DFT results

1. La3ScS6 (space group Pnnm), at 300 K: r²SCAN median group velocity of heat-carrying phonons along the direction of highest thermal conductivity 1.7 km/s, median phonon scattering time for heat-carrying modes in the direction of best heat conduction 6.0 ps
2. Ag2MgNiF6 (space group Fm-3m): r²SCAN+U (remark: has imaginary modes; without LO-TO splitting) highest phonon wavenumber at q = 0 (without LO–TO splitting) 567 cm⁻¹
3. cubic intermetallic HoNiBi (space group F-43m): r²SCAN Ho-projected ⟨ω_ph⟩ 111 cm⁻¹, Ni-projected ⟨ω_ph⟩ 156 cm⁻¹, Bi-projected ⟨ω_ph⟩ 102 cm⁻¹
4. triclinic Ba2(C3O3N3)(OCN) (space group P-1), at 300 K: r²SCAN median group velocity of heat-carrying phonons along the direction of highest thermal conductivity 2.0 km/s, median phonon scattering time for heat-carrying modes in the direction of best heat conduction 5.5 ps
5. monoclinic MgZn2Te3 (magnesium zinc telluride) (space group Cc): r²SCAN+rVV10 and r²SCAN single-crystal elastic constant C44 17.8 GPa, single-crystal elastic constant C55 17.1 GPa, single-crystal elastic constant C66 21.9 GPa, single-crystal elastic constant C15 7.1 GPa, single-crystal elastic constant C25 -6.7 GPa, single-crystal elastic constant C35 -0.2 GPa
6. AgAlP2S6 (space group C2): r²SCAN+rVV10 and r²SCAN single-crystal elastic constant C46 -1.2 GPa
7. CaMg6ZnO8 (space group P4/mmm): r²SCAN per-axis rms displacement of Ca atoms from equilibrium at 298 K 0.057 angstrom, per-axis rms displacement of Mg atoms from equilibrium at 298 K 0.070 angstrom, per-axis rms displacement of Zn atoms from equilibrium at 298 K 0.069 angstrom, per-axis rms displacement of O atoms from equilibrium at 298 K 0.070 angstrom
8. rhombohedral HgCd2O3 (mercury cadmium oxide) (space group R-3m), hole transport: HSE06 + SOC maximum power factor divided by relaxation time at 300 K 52 ×10¹⁰ W/(m K² s), maximum power factor divided by relaxation time at 600 K 91 ×10¹⁰ W/(m K² s), maximum power factor divided by relaxation time at 900 K 110 ×10¹⁰ W/(m K² s)
9. trigonal Sc2O2S (space group P-3m1), at 300 K: r²SCAN κ_ph 15 W/(m K), isotope-pure lattice thermal conductivity (LTC) 15 W/(m K), lattice thermal conductivity at a crystallite size of 100 nm 11 W/(m K), lattice thermal diffusivity α_L 6.0 mm²/s, constant-volume volumetric heat capacity ρc_v 2.46 MJ/(m³ K), heat-capacity-weighted anharmonic phonon linewidth as a percentage of frequency 1.2
10. tetragonal RbAlF4 (rubidium aluminum fluoride) (space group P4/mbm), hole transport: r²SCAN + SOC (remark: The holes are so heavy that they may hop rather than move in bands, which the calculation assumes) maximum power factor divided by relaxation time at 300 K 22 ×10¹⁰ W/(m K² s), maximum power factor divided by relaxation time at 600 K 28 ×10¹⁰ W/(m K² s), maximum power factor divided by relaxation time at 900 K 30 ×10¹⁰ W/(m K² s)
11. CrO2F2 (space group P21/c): r²SCAN+rVV10 and r²SCAN frequency ω of the strongest infrared-active mode 654 cm⁻¹, highest infrared intensity among the vibrational modes 315 km/mol, total infrared absorption intensity 1427 km/mol, wavenumber of the highest-lying longitudinal polar phonon 1113 cm⁻¹
12. α-BaZr(PO4)2, hole transport: r²SCAN + SOC Seebeck coefficient α for a doping density of 1e+18/cm³ at 600 K 791 μV/K, Seebeck coefficient α for a doping density of 1e+19/cm³ at 600 K 592 μV/K, Seebeck coefficient α for a doping density of 1e+20/cm³ at 600 K 394 μV/K, Seebeck coefficient α for a doping density of 1e+21/cm³ at 600 K 199 μV/K
13. rhombohedral SnGe4Te4Se (space group R3m): r²SCAN + SOC (remark: The undoped crystal's own electrons and holes change the coefficient by 10 μV/K or more up to 10¹⁸ per cm³ at 600 K and up to 10¹⁹ at 900 K, and the second set's often at heavier doping and lower temperature too. Those values hang on the gap, and on giving electrons and holes the same relaxation time. r2SCAN usually makes a gap too narrow. HSE06 gives these bands a gap of 0.61 eV) S (undoped, τ ∝ 1/DOS, 300 K) -383 μV/K, S (undoped, τ ∝ 1/DOS, 600 K) -146 μV/K, S (undoped, τ ∝ 1/DOS, 900 K) -44 μV/K
14. monoclinic Mg2VO3(PO4) (space group Cm): r²SCAN (remark: signs depend on the cell's orientation) piezoelectric matrix element e31 (stress-charge form) -0.41 C m⁻², piezoelectric matrix element e32 (stress-charge form) 0.02 C m⁻², piezoelectric matrix element e33 (stress-charge form) 0.21 C m⁻², piezoelectric matrix element e35 (stress-charge form) 0.25 C m⁻²
15. tetragonal FeIn2O4 (iron indium oxide) (space group I41/amd), at 300 K: r²SCAN+U lattice thermal conductivity κ_L in the a direction 10 W/(m K), b-direction phonon thermal conductivity k_ph 10 W/(m K), lattice thermal conductivity along the c axis 11 W/(m K)
16. tetragonal LiCu2AsS4 (space group I-42m): r²SCAN phonon cutoff frequency 394 cm⁻¹, highest zone-center longitudinal optical phonon frequency 384 cm⁻¹, mean vibrational frequency 219 cm⁻¹, Debye temperature from the mean phonon frequency 421 K, largest phonon band gap 13 cm⁻¹, ZPE 40.8 meV per atom
17. trigonal SrAgScF6 (strontium silver scandium fluoride) (space group P-31c): r²SCAN (remark: has imaginary modes; without LO-TO splitting) highest phonon wavenumber at q = 0 (without LO–TO splitting) 530 cm⁻¹
18. Ba4MnSn3O12 (space group Im-3m), at 300 K: r²SCAN+U median mean free path of heat-carrying phonons 31 nm, median group speed of heat-conducting phonon modes 3.1 km/s, median phonon scattering time for heat-carrying modes 11 ps
19. hexagonal KNbS2 (potassium niobium sulfide) (space group P63/mmc), at 300 K: r²SCAN median group velocity of heat-carrying phonons along the direction of highest thermal conductivity 2.3 km/s, median phonon scattering time for heat-carrying modes in the direction of best heat conduction 14 ps
20. orthorhombic intermetallic CaAuAl (space group Pnma): r²SCAN ħω_ph at 50% of cumulative ρ(77 K) 8.8 meV
21. hexagonal Li2O2 (lithium oxide) (space group P-62m), at 300 K: r²SCAN median mean free path of heat-carrying phonons 7.9 nm, median group speed of heat-conducting phonon modes 6.6 km/s, median phonon scattering time for heat-carrying modes 1.4 ps
22. orthorhombic Ta3B4 (tantalum boride) (space group Immm): r²SCAN λ 0.37, partial λ of the lowest three phonon branches relative to λ_tot 25 %, T_c 0.30 K, anisotropic T_c 0.36 K, critical temperature T_c estimated with McMillan's equation 0.37 K, Allen–Dynes T_c 0.37 K
23. In2(CN2)3 (space group R-3c), electrons: r²SCAN + SOC Seebeck coefficient α for a doping density of 1e+18/cm³ at 900 K -631 μV/K, Seebeck coefficient α for a doping density of 1e+19/cm³ at 900 K -434 μV/K, Seebeck coefficient α for a doping density of 1e+20/cm³ at 900 K -241 μV/K, Seebeck coefficient α for a doping density of 1e+21/cm³ at 900 K -85 μV/K
24. cubic Sr6HfO8 (strontium hafnium oxide) (space group Fm-3m): r²SCAN mean on-site force constant Φ_ii of Sr 127 N/m, mean on-site force constant Φ_ii of Hf 345 N/m, mean on-site force constant Φ_ii of O 125 N/m